Calculated properties

* ZrSiO4 in I41/amd, no. 141, N_O center: r²SCAN with HSE06 band edges (remark: the host's gap may be too narrow; this method missed its lab check) transition level above valence band (0/-1) 2.52 eV, transition level below conduction band (0/-1) 3.92 eV
* P on Cl's site in free-standing monolayer BiOCl: hybrid DFT (HSE06) (remark: depends on the cell's size; the same atoms are lower as another defect; one charge is never the lowest in HSE06 (negative U); such values missed their lab check) transition level above valence band (+1/0) 2.08 eV, transition level below conduction band (+1/0) 1.69 eV, transition level relative to the vacuum level (+1/0) -6.10 eV
* yttrium aluminum garnet (Y3Al5O12), Li_i center: hybrid DFT (HSE06) (remark: a lower state may be missing; the host's gap may be too narrow; this method missed its lab check) transition level above valence band (+1/0) 6.04 eV, transition level below conduction band (+1/0) 0.25 eV
* alpha-quartz SiO2, S_O–Vac_Si complex, most favourable atomic arrangement for each defect charge: hybrid DFT (HSE06) (remark: not checked against measurements) transition level above valence band (+2/0) 3.92 eV
* C in Fd-3m, interstitial C next to interstitial H, net spin 1 μB at charge 0 and 0 μB at charge -1: DFT (r2SCAN) (remark: this method missed its lab check) transition level above valence band (0/-1) 3.70 eV, transition level below conduction band (0/-1) 0.66 eV
* α-Al2O3 in R-3c, interstitial Ta, in its lowest form at each charge: hybrid DFT (HSE06) (remark: the same atoms are lower as another defect; a doubtful state; not checked against measurements) transition level above valence band (+4/+3) 3.85 eV, pressure coefficient of the transition level's height above the valence band (+4/+3) 3 meV/GPa, pressure coefficient of the transition level's depth below the conduction band (+4/+3) 49 meV/GPa
* InAlP2 in P-4m2, no. 115, Ti_Al center: hybrid DFT (HSE06) (remark: less sure for a partly filled d or f shell; this method missed its lab check) transition level above valence band (+1/0) 0.66 eV, transition level below conduction band (+1/0) 1.61 eV, transition level above valence band (0/-1) 1.67 eV, transition level below conduction band (0/-1) 0.59 eV
* ceria (CeO2) in Fm-3m, Pb on Ce's site: r²SCAN with HSE06 band edges (remark: spin-orbit coupling matters here, and is left out; r2SCAN misplaces the host's 4f levels; the host's gap may be too narrow; the carriers probably lie mostly on the host's atoms) transition level above valence band (+3/+2) 0.62 eV, transition level below conduction band (+3/+2) 3.01 eV, transition level above valence band (+2/0) 0.99 eV, transition level below conduction band (+2/0) 2.64 eV
* an extra Rh atom in silicon-rich hydrogenated amorphous silicon nitride (SiN:H) with 13% H, mean over cells' lowest sites: DD-PBE0 on r²SCAN geometries (remark: not checked against measurements; the glass is a bond-switching model; a charge between them is left out, as it didn't stay on the guest) transition level above valence band (+3/+1) 0.30 eV
* antiferrodistortive SrTiO3, Au_Ti center, spin-polarized, total moment 0 μB at charge state +1 and 1 μB at charge state 0: hybrid DFT (HSE06) (remark: one charge is never the lowest (negative U); depends on the cell's size; may include a distortion of the host itself) transition level above valence band (+1/0) 1.94 eV, transition level below conduction band (+1/0) 1.41 eV
* ferroelectric LiNbO3, Mn_Li center: DD-RSH-CAM (remark: less sure for a partly filled d or f shell; this method missed its lab check) transition level above valence band (+3/+2) 2.16 eV, transition level below conduction band (+3/+2) 4.03 eV, transition level above valence band (+2/+1) 2.83 eV, transition level below conduction band (+2/+1) 3.36 eV
* monoclinic ZrO2 in P21/c, Nb on Zr's site next to Sr on Zr's site, in its lowest form at each charge: DFT (r2SCAN) (remark: the pair may not be bound; not checked against measurements) transition level above valence band (-2/-3) 4.10 eV, pressure coefficient of the transition level's height above the valence band (-2/-3) 35 meV/GPa, pressure coefficient of the transition level's depth below the conduction band (-2/-3) -34 meV/GPa